{"compound": "the (31-44) twin boundary in hcp Ti", "method": "r2SCAN meta-GGA", "remark": "not checked against measurements; r2SCAN puts another bulk phase lower; may depend on the cell's size", "work of decohesion to relaxed, pristine free surfaces [J/m2]": 3.35}